| formula | space group | case | theory | result |
|---|---|---|---|---|
| Be0.75Mn0.25Se | F-43m | random alloy | HSE | theoretical band gap Eg 3.07 eV |
| AlCa2Pd | R3m | - | r2SCAN+rVV10 | electronic density of states at the Fermi level N(EF) 0.59 per eV per atom |
| Au2Cu6Rh | Amm2 | - | r2SCAN + SOC | magnetocrystalline anisotropy constant 0.026 MJ/m³; E_MCA 0.020 meV per magnetic atom |
| AgPt2Y3 | Cmmm | - | r²SCAN | electric field gradient Vzz at Pt -4.28 ×10²¹ V/m²; Pt-site field-gradient asymmetry parameter 0.55 |